DFT results

tetragonal PtPd8 [I4/mmm]
functional: PBE
net spin moment: 0.00 μB per atom

TmIrPd8 [P4/m]
functional: r2SCAN
remark: 4f moments left out; the magnetic order is undecided
net spin moment: 0.05 μB per atom

monoclinic VNaRbSe3 [C2/c]
functional: r2SCAN+rVV10
remark: the magnetic order is undecided
net spin moment: 0.17 μB per atom

FeAl(BO3)2 [R-3]
functional: r2SCAN+U
volume per atom: 8.5 Å^3/atom

monoclinic strontium diiodide [P21/c]
functional: vdW-DF3-opt2
calculated bandgap energy: 3.72 eV

rhombohedral InBi2Te3Cl3 [R-3]
functional: an optimally tuned hybrid (PBE-based, with a spin-orbit correction)
calculated band gap indirectness (E_dir − Eg) from the optimally tuned hybrid: 0.00 eV

orthorhombic FeLi2H5 [Cmcm]
functional: PBE
formation enthalpy: -0.20 eV/atom

orthorhombic cobalt monoboride [Cmcm]
functional: PBE
density ρ: 7.42 g/cm^3
crystal binding energy relative to isolated atoms: 6.01 eV/atom
Fermi-level density of states: 0.35 per eV per atom
lab value: CoB (Pnma): density = 7.32 g/cm³ (theoretical density)

monoclinic CrRb2S4 [C2/m]
functional: PBE
density ρ: 2.65 g/cm^3
E_hull (compound itself excluded from the hull): 27 meV/atom
crystal binding energy relative to isolated atoms: 3.41 eV/atom

trigonal Cu3RbO2 [P-3m1]
functional: r2SCAN
density ρ: 4.39 g/cm^3
E_hull (compound itself excluded from the hull): 8 meV/atom
crystal binding energy relative to isolated atoms: 3.80 eV/atom

monoclinic Rb2Na3N15 [C2/m]
functional: r2SCAN
volume per atom: 16.9 Å^3/atom

tetragonal CuFe5Mn2 [P4/mmm]
functional: r2SCAN
formation enthalpy: 0.04 eV/atom

rhombohedral Sr2SbI [R-3m]
functional: HSE06
calculated minimum vertical gap between the valence and conduction bands: 2.05 eV

Hg4OF2 [Fdd2]
functional: r2SCAN+rVV10
formation enthalpy: -0.89 eV/atom

BeMnO3 [Fddd]
functional: r2SCAN+U
formation enthalpy: -2.25 eV/atom

NiRuBe2 [Fm-3m]
functional: r2SCAN
formation enthalpy: -0.34 eV/atom